First-principles data

Task: estimate the r²SCAN+rVV10 result for Sn_4/(2×2)-O/Ru(0001) (θ_O = 0.25 ML, O at hcp sites) (adsorption only, no surface reaction) (remark: this method missed its lab check; the slab's magnetism may be an artefact).
Answer: energy of the heaped or upright form less the flat-lying form 0.53 eV

Task: estimate the r²SCAN-D4//ωB97X-D3(BJ) result for the electron-induced dipolar dissociation of gaseous SF<sub>3</sub>Cl into Cl⁻ and SF<sub>3</sub>⁺ (remark: not checked against measurements).
Answer: thermochemical threshold at 0 K 7.31 eV

Q: What does PW6B95-D3(BJ)//ωB97X-D3(BJ) give for the gas-phase abstraction Ir(EtCp)(chd) + H → Ir(cyclo[C(CH2CH2)CHCHCHCH])(chd) + H2 (chd: 1,3-cyclohexadiene) (remark: the same calculation in ωB97M-V missed its lab check on activation energies)?
A: The enthalpy of the doublet transition state relative to the separated reactants at 298 K is 31.0 kJ mol⁻¹.

Task: estimate the harmonic transition-state theory on RPBE//rev-vdW-DF2 result for the reaction SiI3CH2CHCH2* → CH2CHCH2* + SiI3* on Si-terminated IrSi(011) (axes b < a < c) (remark: the reactant is unbound in this method, so this means little).
Answer: log10 k<sub>f</sub>(200 °C) in s⁻¹ 6.4, log10 k<sub>f</sub>(300 °C) in s⁻¹ 7.7 and log10 k<sub>f</sub>(400 °C) in s⁻¹ 8.7